First-principles data

With r2SCAN+rVV10, we obtain for one Mn adatom on strained Ir(111) (εxx = εyy = +1.5%) a distance to the nearest Ir atom (at its lowest site) of 2.52 Å, a height above the clean surface's outermost atom (at its lowest site) of 1.93 Å, a Bader charge (at its lowest site) of 0.82 e, a magnitude of its Hirshfeld spin moment (at its lowest site) of 4.42 μB and an energy in the hcp hollow less that in the fcc hollow of -0.077 eV.